Q: What does GGA-PBEsol give for Zn4TeSeS2 (Cm) (1 + 1 superlattice)?
A: The average electron effective mass is 0.13 m0.

Task: estimate the GGA-PBE result for Sc2ZrAs2SeS (Pmm2, No. 25) ((2,2) superlattice).
Answer: average volume per atom 22 A^3/atom

Task: estimate the GGA-PBEsol result for LiAl3 (I4/mmm, No. 139).
Answer: N(E) within ~0.4 eV of E_F 0.344 states/eV per atom

Task: estimate the PBE+D3(BJ) result for HfSn3Se4S4 (Cm) (2 + 2 superlattice).
Answer: average nearest-neighbor distance around S (CN = 3) 2.594 Å and average nearest-neighbor distance around Se (CN = 3) 2.705 Å

Q: What does GGA-PBE give for HfGeSi4C6 (P3m1, No. 156) ((1,1) superlattice)?
A: The harmonic mean of the directional hole effective masses is 0.635 m0.

Q: What does GGA-PBE give for ZrSnHf2O8 (Cmmm, No. 65) ((1,1) superlattice)?
A: The harmonic mean of the directional hole effective masses is 1.882 m0.

Q: What does rev-vdW-DF2 give for SnGe3S2TeSe (Pm, No. 6) ((2,2) superlattice)?
A: The calculated band gap is 0.3 eV.

Task: estimate the revPBE result for Al2AsP (R3m, No. 160).
Answer: calculated band gap 1.5 eV